With PBEsol, we obtain for the (100) face of tetragonal PrRh2Si2 in I4/mmm, No. 139 (d_slab = 4.0 Å) a surface energy per unit area of 1.98 J/m^2.
Calculations on the (10-11) surface of Cr2Rh2C in R-3m (7.0 Å film) with r2SCAN (remark: doubtful) yield a surface energy per unit area of 2.03 J/m^2.